Calculated properties

Task: estimate the DFT-LDA result for GeBiTe$_3$ [P$\bar{3}$1m].
Answer: cell volume per atom 32 A^3/atom